Simulation summary

* β-Ga2O3 [C2/m], Ca on Ga's site next to Fe on Ga's site, charge -1, spin 5/2, on the Ga site with 6 O at a mean 2.00 Å and the Ga site with 6 O at a mean 2.00 Å, about C1 symmetry, nucleus: O with 2 Ga at 1.82 to 1.92 Å and 1 Fe at 1.98 Å, 1.98 Å from the atom with the most spin: DD-PBE0 on HSE06 geometries isotropic ¹⁷O HFCC -13.4 MHz, electron–nuclear dipolar coupling constant T for ¹⁷O (A∥ = A<sub>iso</sub> + 2T) -2.60 MHz, local spin population from Voronoi analysis 0.117 electrons
* monoclinic HfO<sub>2</sub>, W–vacancy complex (W<sub>Hf</sub>–V<sub>O</sub>), charge +2, spin 1, on the O site with 3 Hf at a mean 2.08 Å, about C1 symmetry, nucleus: O with 1 W at 2.02 Å and 3 Hf at 2.17 to 2.39 Å, 2.02 Å from the atom with the most spin: HSE isotropic ¹⁷O HFCC -1.16 MHz, electron–nuclear dipolar coupling constant T for ¹⁷O (A∥ = A<sub>iso</sub> + 2T) -3.67 MHz, ¹⁷O quadrupolar coupling constant C<sub>Q</sub> -2.30 MHz, EFG asymmetry parameter η 0.58, local spin population from Voronoi analysis 0.091 electrons, N<sub>p</sub>↑ − N<sub>p</sub>↓ in the atom's PAW sphere 0.024 electrons
* HfZrO4 [Pc], Sc on Hf's site next to interstitial H, polar orthorhombic phase, Hf and Zr in alternate (001) planes, charge +1, spin 1/2, about C1 symmetry, nucleus: O with 1 Hf at 2.03 Å, 1 Sc at 2.11 Å and 1 Zr at 2.16 Å, 2.65 Å from the atom with the most spin: HSE isotropic ¹⁷O HFCC -8.94 MHz, electron–nuclear dipolar coupling constant T for ¹⁷O (A∥ = A<sub>iso</sub> + 2T) -9.36 MHz, local spin population from Voronoi analysis 0.053 electrons, atomic s spin population ρ<sub>s</sub> (PAW sphere) 0.002 electrons, N<sub>p</sub>↑ − N<sub>p</sub>↓ in the atom's PAW sphere 0.048 electrons
* alpha-Al<sub>2</sub>O<sub>3</sub>, Hf–Mg complex (Hf<sub>Al</sub>–Mg<sub>Al</sub>), charge -1, spin 1/2, about C3 symmetry, nucleus: O with 4 Al at 1.86 to 1.98 Å, 3.37 Å from the atom with the most spin, mean of 3 alike: PBEsol on HSE06 geometries isotropic ¹⁷O HFCC -35.1 MHz, electron–nuclear dipolar coupling constant T for ¹⁷O (A∥ = A<sub>iso</sub> + 2T) -1.31 MHz, ¹⁷O quadrupolar coupling constant C<sub>Q</sub> 2.12 MHz, local spin population from Voronoi analysis 0.030 electrons